intermetallic Au8InSn2 (100) surface in C2/m, 22.1 Å thin film | HSE (remark: doubtful: it includes the strain energy of another functional's geometry) | E_surf: 0.51 J m-2
intermetallic BaPtAl2 (001) surface in Cmcm, 3.7 Å thin film | rev-vdW-DF2 (remark: doubtful: it includes the strain energy of another functional's geometry) | E_surf: 1.10 J m-2
iron hafnium fluoride Fe2HfF8 in I-42m, (110)-oriented surface, 10.4 Å thin film | PBEsol+U (remark: doubtful: it includes the strain energy of another functional's geometry) | E_surf: 0.89 J m-2
gallium(III) antimonide (001) surface in P42/mnm, 8.7 Å thin film | SevenNet-0 (machine-learned potential) | E_surf: 0.33 J m-2
intermetallic LaSc2In3 (110) surface in P4/mmm, 10.2 Å thin film | MACE-MPA-0 (machine-learned potential) | E_surf: 0.82 J m-2
Hg2SeTe in I-42d, (110) surface, 9.0 Å film | MACE-MPA-0 (machine-learned potential) | E_surf: 0.10 J m-2
calcium sulfide Ca6S5 in C2/m, (010)-oriented surface, 6.0 Å thin film | r²SCAN | E_surf: 1.07 J m-2
NiAs-type niobium(II) sulfide (10-10) surface in P63/mmc, 11.3 Å thin film | HSE (remark: doubtful: it includes the strain energy of another functional's geometry) | E_surf: 0.82 J m-2
Al5P2As3 in C2, (100) surface, 13.3 Å film | vdW-DF-cx (remark: doubtful: it includes the strain energy of another functional's geometry) | E_surf: 1.66 J m-2
D019 AlLa3 (0001) surface, 13.4 Å thin film | r2SCAN+SOC | E_surf: 0.85 J m-2
rubidium cobalt hydride Rb3CoH6 in Fm-3m, (110)-oriented surface, 11.9 Å thin film | MACE-MPA-0 (machine-learned potential) | E_surf: 0.28 J m-2
copper indium disulfide (010) surface in Pna21, 11.6 Å thin film | GGA-PBEsol | E_surf: 0.48 J m-2